DFT results

PBEsol on HSE06 geometries gives the (O_{i} + H_{i}) complex in monoclinic ZrHfO4 (space group Pc) (polar orthorhombic phase, Hf and Zr in alternate (001) planes, charge 0, spin 1/2, about C1 symmetry, nucleus: Zr with 8 O at 2.08 to 2.25 Å, 2.23 Å from the atom with the most spin) (remark: this charge is never the stable one) a ⁹¹Zr quadrupole coupling constant CQ of 24.3 MHz and a site spin magnetisation (Voronoi-cell integration) of -0.007 electrons.
PBEsol on HSE06 geometries predicts that C_{i} in monoclinic ZrO2 (space group P21/c) (charge +1, spin 1/2, about C1 symmetry, nucleus: Zr with 7 O at 2.04 to 2.26 Å, 3.02 Å from the atom with the most spin) (remark: this charge is never the stable one) has a ⁹¹Zr quadrupole coupling constant CQ of -15.4 MHz and a site spin magnetisation (Voronoi-cell integration) of 0.021 electrons.